Relaxed structures from a DFT study of interstitial Ir in SiO2 (P3221)

They can include metastable forms, forms that only their symmetry keeps from distorting, and reference structures, such as a clean host or a free molecule. Many lattices were held, and may come from another functional. Learned potentials proposed many of the starting structures, and made any amorphous part.

A supercell with the defect (1 Ir, 96 O and 48 Si atoms, net moment 1 μB), relaxed in HSE06:
145
Lattice="-12.2981 4.2602 0 -2.4596 -12.7805 0 7.3788 4.2602 10.8321" pbc="T T T"
Si -13.469 -6.265 0.018
Si -8.518 -6.264 0.01
Si -3.631 -6.263 0.009
Si -11.008 -2.022 0.037
Si -6.025 -2.049 0.009
Si -1.265 -2.098 0.155
O -2.142 -6.075 0.584
O -12.011 -5.985 0.637
O -12.06 2.518 0.647
O -7.053 2.578 0.627
O -4.6 -10.24 0.688
O -7.077 -6.02 0.682
O -4.586 -1.909 0.708
O -9.55 -1.752 0.66
O -7.084 -2.512 1.134
O -4.597 1.718 1.06
O -9.559 1.813 1.121
O -2.158 -11.024 1.185
O -9.553 -6.744 1.151
O -4.607 -6.704 1.216
O -12 -2.523 1.209
O -2.12 -2.758 1.364
Si -6.027 1.993 1.727
Si -3.613 -10.77 1.84
Si -11 -6.483 1.802
Si -6.076 -6.515 1.846
Si -1.179 -6.515 1.797
Si -8.524 -2.26 1.798
Si -11.014 2.038 1.78
Si -3.593 -2.356 1.898
O -6.643 0.617 2.28
O -11.522 -7.869 2.428
O -9.035 -3.643 2.441
O 0.764 -3.606 2.416
O -6.564 -7.921 2.462
O -1.697 -7.869 2.491
O -1.673 0.637 2.489
O -4.16 -3.69 2.591
O -1.18 -5.331 2.886
O 1.371 -1.109 2.943
O -5.92 3.041 2.948
O -3.528 -9.66 3.007
O -10.93 -5.364 2.962
O -6.06 -5.424 3.035
O -3.519 -1.162 2.987
O -8.436 -1.147 2.963
Si -0.238 -4.201 3.532
Si -7.49 0.032 3.517
Si -7.499 -8.568 3.605
Si -9.957 -4.253 3.615
Si -2.615 0.004 3.631
Si -9.981 4.279 3.594
Si -2.609 -8.513 3.654
Si -5.132 -4.295 3.711
O -8.489 -7.458 4.226
O -1.142 -3.05 4.2
O -8.406 1.16 4.205
O -3.566 -7.399 4.32
O -10.84 -3.094 4.29
O -6.057 -3.134 4.33
O -3.564 1.134 4.279
O 1.397 1.159 4.255
O -6.415 -0.523 4.581
O -8.997 -4.937 4.718
O 0.642 -4.861 4.69
O -9.035 3.643 4.733
O -1.656 -9.127 4.8
O -1.679 -0.575 4.813
O -4.124 3.634 4.802
O -4.239 -4.928 4.897
Si -6.055 -1.884 5.349
Si -8.536 -6.33 5.374
Si 1.279 -6.163 5.365
Si -1.159 -1.977 5.403
Si -3.622 2.245 5.448
Si -8.518 2.262 5.378
Si 1.322 2.264 5.43
Si -3.635 -6.294 5.49
O -9.601 -1.379 5.926
O -7.042 -6.148 6.002
O 0.304 -1.771 6.034
O -4.611 -1.714 6.043
O -2.181 -6.017 6.107
O -7.077 2.51 6.052
O -2.172 2.499 6.1
O 2.768 2.507 6.086
O 0.307 -6.691 6.537
O 2.763 -2.505 6.523
O -7.169 -2.155 6.467
O -7.077 6.001 6.55
O -2.157 -2.493 6.566
O 0.299 1.737 6.561
O -4.634 1.761 6.611
O -4.601 -6.822 6.686
Si -8.665 -2.029 7.07
Si -6.09 -6.598 7.225
Si -1.126 -6.506 7.231
Si 1.317 -2.267 7.189
Si -3.609 -2.22 7.194
Si -6.101 2.009 7.233
Si -1.138 1.995 7.233
Si 3.783 2.008 7.242
O 2.865 -7.688 7.4
O -4.157 -3.607 7.822
O 0.79 -3.638 7.843
O 3.266 0.603 7.847
O -1.615 -7.898 7.878
O -6.644 0.64 7.881
O -1.672 0.624 7.886
O -4.172 4.888 7.973
Ir -7.841 -4.33 8.132
O -6.021 -5.368 8.359
O -1.071 -5.394 8.398
O 3.709 -5.332 8.365
O 1.398 -1.153 8.353
O -3.539 -1.137 8.385
O -6.048 3.128 8.395
O -1.016 3.107 8.394
O 3.857 3.089 8.421
Si -0.112 -4.263 9.026
Si -4.991 -4.246 9.023
Si -7.593 0.003 9.022
Si -2.601 -0.001 9.043
Si 2.33 -0.013 9.005
Si -0.06 4.23 9.042
Si 2.443 -8.652 9.135
Si -5.137 4.245 9.103
O 1.556 -7.363 9.615
O -5.975 -3.188 9.731
O -1.044 -3.128 9.691
O 3.773 -3.141 9.704
O -3.548 1.12 9.707
O 1.385 1.112 9.659
O -1.015 5.337 9.721
O -6.08 5.363 9.764
O -4.051 -4.927 10.101
O -6.644 -0.68 10.138
O 0.841 -4.891 10.161
O -1.655 -0.628 10.186
O 3.252 -0.627 10.179
O -4.185 3.607 10.234
O 0.897 3.611 10.183
O 5.276 3.471 10.609
Si 1.379 -6.282 10.779
Si -1.109 6.498 10.828
